DFT results

## InSc5YN7 [R3m, rhombohedral], lead at the scandium position (PbSc) (site 2 of 5), 1 out of 15
r2SCAN+rVV10 results
remark: doubtful: it includes the strain energy of another functional's geometry
substitution energy E_sub: 7.39 eV

## NiPtO2 [R-3m, rhombohedral], (11-20) face, d_slab = 5.7 Å
PET-OMat-S (machine-learned potential) results
remark: not the ground state
γ_surf: 1.14 J/m²

## Mg6Pt5Ag [P2/m], (001) surface, 20.5 Å film
GGA-PBEsol results
γ_surf: 1.36 J/m²

## In4Sb3Se [I-42m], neutral In-on-Sb antisite (site 1 of 2), 32-atom cell, from the pure elements
HSE results
remark: doubtful: it includes the strain energy of another functional's geometry
energy of formation: -0.42 eV

## Mo2S2SeTe, As substituting for S (site 2 of 2) in a sheet, 8.33% As
HSE results
computed maximum gap around the Fermi energy: 1.606 eV
computed HOMO-LUMO energy gap ΔE_HL: 0.000 eV

## Zn2HgS3 [R3, rhombohedral], neutral sulfur vacancy defect (VS) (site 1 of 4), supercell size: 24 atoms
DD-r2SCANH+SOC results
computed maximum gap around the Fermi energy: 2.473 eV
computed HOMO-LUMO energy gap ΔE_HL: 2.473 eV

## Fe3Se4 [R-3, rhombohedral], copper at the iron position (CuFe), 1 out of 12
HSE results
net spin magnetisation per cell: 27 μB
largest local spin magnetic moment μ_spin: 2.968 μB

## Y3Rh2AgIn3 [P31m]
r²SCAN results
electronic DOS in a window of about ±0.4 eV centered on the Fermi energy: 0.583 states/eV per atom

## RbK2SnSb3 [Cm], (010) surface, 8.6 Å film
GGA-PBEsol results
γ_surf: 0.37 J/m²

## SnCdNa2Cl6 [R3, rhombohedral], neutral sodium vacancy defect (VNa) (site 2 of 2), 40 atoms per supercell, pure elements as reference
PET-MAD-S 1.6 (machine-learned potential) results
energy of formation: 3.67 eV

## Co5Fe3 [P3m1, trigonal]
r²SCAN results
remark: doubtful; without LO-TO splitting
highest phonon wavenumber at q = 0 (without LO–TO splitting): 324 cm^-1

## In3Zn8Ca3 [C2/m, monoclinic], neutral indium vacancy defect (VIn) (12-fold site), 28 atoms per supercell, pure elements as reference
vdW-DF2 results
remark: doubtful: it includes the strain energy of another functional's geometry
energy of formation: 0.09 eV

## ZnCd5STe5 [P3m1, trigonal], neutral cadmium vacancy defect (VCd) (site 4 of 5), supercell size: 36 atoms
r2SCAN+D4 results
remark: doubtful: the moment doesn't fit the electron count, so bands are partly filled on this k-mesh
computed maximum gap around the Fermi energy: 1.246 eV
computed HOMO-LUMO energy gap ΔE_HL: 0.000 eV

## ordered Sb2S0.5Te2.5, two-dimensional structure
HSE results
computed maximum gap around the Fermi energy: 0.997 eV
computed HOMO-LUMO energy gap ΔE_HL: 0.997 eV

## CsCl-type ThSe, (110) face, d_slab = 15.3 Å
TASK results
E_vac − E_F: 0.88 eV

## GaZnMn2 [P4/mmm, tetragonal], aluminum at the gallium position (AlGa), 1 out of 8
BEEF-vdW results
remark: doubtful: it includes the strain energy of another functional's geometry
substitution energy E_sub: -0.17 eV

## Zr2BiNaO6 [R3, rhombohedral], antimony at the bismuth position (SbBi), 1 out of 4
PET-OMat-S (machine-learned potential) results
substitution energy E_sub: 0.07 eV

## Ru2Pt2NiAl5 [P4/mmm], (110) surface, 8.6 Å film
MACE-MPA-0 (machine-learned potential) results
γ_surf: 1.59 J/m²

## Zr5Al3 [Fmmm]
GGA-PBEsol results
electronic DOS in a window of about ±0.4 eV centered on the Fermi energy: 0.917 states/eV per atom

## Zn3Ti3N [Fd-3m, cubic], hafnium at the titanium position (HfTi), 1 out of 12
optB88-vdW results
remark: doubtful: it includes the strain energy of another functional's geometry
substitution energy E_sub: 0.08 eV

## AgAuMg2 [Fm-3m, cubic], (110) face, d_slab = 18.5 Å
LDA results
computed VBM–CBM gap: 0.00 eV

## Al3CuNiPdHf3 [P-6, hexagonal]
BEEF-vdW results
electronic DOS in a window of about ±0.4 eV centered on the Fermi energy: 0.586 states/eV per atom

## Al2InP3 [Cc, monoclinic]
HSE results
computed maximum gap around the Fermi energy: 2.314 eV
computed HOMO-LUMO energy gap ΔE_HL: 2.314 eV

## Mo2STe3 [Pmm2], neutral S-on-Mo antisite (site 1 of 4), 24-atom cell
PBEsol+DMFT results
max. long-lived d moment (PM state): 0.529 μB
instantaneous d-shell moment (maximum over sites): 1.862 μB